Computed values

PBE gives TaLaSiO₆ (C222₁) a total magnetic moment per atom of 0.00 μB/atom.

r2SCAN gives RhZnGe (P4/nmm) a total magnetic moment per atom of 0.00 μB/atom.

r2SCAN predicts that Be₃Mn (P6₃/mmc) has a total magnetic moment per atom of 0.62 μB/atom.

r2SCAN gives YCaNaF₆ (Imm2) a total magnetic moment per atom of 0.00 μB/atom.

r2SCAN+rVV10 predicts that RuAgF₇ (Imma) has a total magnetic moment per atom of 0.00 μB/atom.

r2SCAN predicts that Sr2HfZrO6 (I4/m) has a total magnetic moment per atom of 0.00 μB/atom.

rev-vdW-DF2 predicts that BeSiO₂F₂ (P4̄2₁m) has a total magnetic moment per atom of 0.00 μB/atom.

r2SCAN predicts that CdSO₄ (P6₂22) has a total magnetic moment per atom of 0.00 μB/atom.